Simulation summary

According to MACE-MPA-0 (machine-learned potential), Sr2PbNbO6 in P4/mmm has a formation energy of -2.41 eV/atom. According to DFT-PBE, Mn3AlC in No. 221 has a near-Fermi-level density of states (DOS, window half-width ≈ 0.2 eV) of 0.766 states/eV per atom, a spin polarization near EF of -42.11 %, a maximum spin magnetic moment on a single atom of 1.352 μ_B, a direction-averaged ωp of 3.378 eV and a ⟨ρλ⟩ (orientational average) of 11.65 10⁻¹⁶ Ω m². When Mn3AlC (Pm-3m) is measured, the ordered moment is 1.25 μB (perovskite type, for Mn).